Calculated properties

C28H16Cd2N4O8 in P-1 by r2SCAN+rVV10 -> electron band mass 4.20 mₑ
La2Ir3ZnSb4 (lanthanum iridium zinc antimonide) in P-4m2 by DFT (r2SCAN) -> density of states at the Fermi level 0.45 per eV per atom